Calculated properties

single W adatom on 1 ML pseudomorphic Ag/Mo(110) | r²SCAN+rVV10 (remark: the clean slab's structure differs between functionals; the added element's arrangement is assumed) | distance to the nearest Ag atom (at the easiest hop's saddle): 2.67 Å | height above the clean surface's outermost atom (at the easiest hop's saddle): 2.14 Å | Bader charge (at the easiest hop's saddle): 0.24 e | magnitude of its Hirshfeld spin moment (at the easiest hop's saddle): 4.19 μB
C adatom on Ag(111) | r²SCAN+rVV10 | distance to the nearest Ag atom (at its lowest site): 2.05 Å | height above the clean surface's outermost atom (at its lowest site): 1.07 Å | Bader charge (at its lowest site): -0.52 e | magnitude of its Hirshfeld spin moment (at its lowest site): 0.00 μB | energy in the hcp hollow less that in the fcc hollow: 0.070 eV
isolated Mo adatom on 2 ML of pseudomorphic Ag on W(110) | r²SCAN+rVV10 (remark: a lower site may have been missed; the added element's arrangement is assumed) | distance to the nearest Ag atom (at the easiest hop's saddle): 2.77 Å | height above the clean surface's outermost atom (at the easiest hop's saddle): 2.27 Å | Bader charge (at the easiest hop's saddle): 0.34 e | magnitude of its Hirshfeld spin moment (at the easiest hop's saddle): 4.70 μB